Simulation summary

r2SCAN meta-GGA gives an isolated [111] nanowire with a diameter of 1.26 nm, made of intermetallic ScAl in Pm-3m, cubic (38-atom Al19Sc19 repeat unit) a fractional coordination loss 1 − ⟨Z⟩/Z_bulk of the ideal cut (neighbors within 3.51 Å) of 23 % and an undercoordinated atom fraction (as cut, before relaxation) of 63 %.

r2SCAN meta-GGA predicts that an isolated [100] nanowire with a diameter of 0.76 nm, made of intermetallic Cu3Al in Pmmn, orthorhombic (16-atom periodic unit of composition Al4Cu12, a shorter than b) has a fractional coordination loss 1 − ⟨Z⟩/Z_bulk of the ideal cut (neighbors within 3.08 Å) of 31 % and an undercoordinated atom fraction (as cut, before relaxation) of 88 %.

r2SCAN meta-GGA predicts that an isolated [2-1-10] nanowire with a diameter of 0.58 nm, made of intermetallic Pd2Al3 in P-3m1, trigonal (7-atom Al4Pd3 repeat unit) has a fractional coordination loss 1 − ⟨Z⟩/Z_bulk of the ideal cut (neighbors within 3.08 Å) of 39 % and an undercoordinated atom fraction (as cut, before relaxation) of 100 %.

r2SCAN meta-GGA predicts that an isolated [100] nanowire with a diameter of 0.46 nm, made of Nb in Im-3m, cubic (3 atoms per unit cell) has a fractional coordination loss 1 − ⟨Z⟩/Z_bulk of the ideal cut (neighbors within 3.45 Å) of 62 % and an undercoordinated atom fraction (as cut, before relaxation) of 100 %.